First-principles data

Crystal	Case	Functional	Remark	Result
loss of I⁻ from SbI<sub>2</sub> on gas-phase electron attachment to leave neutral SbI	-	r2SCAN-D4//ωB97X-D3(BJ)	not checked against measurements	thermodynamic threshold energy at 0 K -0.93 eV
OH adsorbed on TiN(111) terminated by a NH monolayer that continues the N sublattice	adsorbed without dissociation, 1.08/nm²	rev-vdW-DF2	an idealized termination; a bond of the surface opens	d<sub>min</sub>(O_ads-Ti_surf) 1.83 Å